SOGGA gives the (1 0 1) Sc5Ag4Zn surface (space group No. 123) (13.2 Å film) a WF of 3.47 eV. r2SCAN+SOC gives the (11-20) surface of Ba2Pt6GaAs (space group R-3m) (10.0 Å film) a WF of 4.23 eV. r2SCAN predicts that a thin (101)-oriented layer of Hf5AlPb2 (about 7 Å thick, with Sn for the outermost Pb) has a WF of 3.71 eV. r2SCAN+SOC predicts that the (110) surface of La5Zn4Al (space group P4/mmm) (10.4 Å film) has a WF of 2.89 eV. r2SCAN predicts that a thin (001)-oriented layer of La3RhSe2 (about 9 Å thick (on the ordered crystal's own axes), with S for the outermost Se) has a WF of 2.33 eV. r2SCAN+D3(BJ)-ATM+SOC gives the (1 1 0) Ca2AuGa surface (space group No. 38) (9.1 Å film) a WF of 3.18 eV. PBEsol gives a thin (110)-oriented layer of Sr2CaMg3 (about 9 Å thick (on the ordered crystal's own axes), with Na for the outermost Ca) a WF of 2.88 eV. BEEF-vdW predicts that the (100) surface of Zr6MoAg (space group C2/m) (7.0 Å film) has a WF of 3.98 eV.